Simulation summary

Calculations on the gas-phase protolysis Ti(CH3)2Cp2 + HCOOH → Ti(HCOO)(CH3)2Cp + CpH with ωB97X-D3(BJ) yield a r(Ti–C) of the reacting bond in the first reactant of 2.36 Å, a Mayer bond order (MBO) of the reactive Ti–C bond in the first reactant of 1.91, a net charge on the Ti atom in reactant 1 by Hirshfeld partitioning of 0.34 e, a reacting H-O bond distance in reactant 2 of 0.97 Å and a Mayer's bond order for the reacting hydrogen-oxygen bond in the second-listed reactant of 0.95.
Calculations on the transition state of the gas-phase protolysis TiCpCl3 + HCOOH → Ti(HCOO)Cl3 + CpH (singlet path) with ωB97X-D3(BJ) yield an interatomic distance R(Ti-C) of the cleaving bond of 2.37 Å, a Mayer bond order (MBO) of the Ti–C bond being broken of 0.92, an interatomic distance R(H-O) of the cleaving bond of 1.26 Å, a Mayer bond order (MBO) of the H–O bond being broken of 0.43, a length of the forming Ti–O bond of 1.97 Å and a MBO of the forming Ti–O bond of 0.58.